Simulation summary

Compound	Space group	System	Theory	Remark	Formation energy E_f [eV]
ordered Mg0.25Zn0.75O	P3m1, trigonal	neutral point defect Mg_Zn (site 1 of 6), 48-atom cell, chemical potentials of the pure elements	r²SCAN	-	-2.55
wurtzite aluminum arsenide	-	neutral point defect H_i, aluminum-rich, 36 atoms/cell	r²SCAN	doubtful: it includes the strain energy of another functional's geometry	2.07